First-principles data

At the r2SCAN+rVV10 level, HgPm4S2 (No. 194) shows a ratio of the two largest principal plasma energies (smaller/larger) of 1, an α_sol (flat surface) of 47 %, a light transmittance τ_v of a layer of thickness 10 nm under daylight illumination of 36 %, a quasi-static Q_LSPR (−ε_1/ε_2) at 633 nm of 0.20, a spectral reflectance at 633 nm of 52 % and a ΔR between polarizations at 633 nm of 5 points.
At the r2SCAN level, Ga3La2Pd5 (No. 115) shows a ratio of the two largest principal plasma energies (smaller/larger) of 1, an α_sol (flat surface) of 38 %, a light transmittance τ_v of a layer of thickness 10 nm under daylight illumination of 37 %, a quasi-static Q_LSPR (−ε_1/ε_2) at 633 nm of 0.43, a spectral reflectance at 633 nm of 55 % and a ΔR between polarizations at 633 nm of 5 points.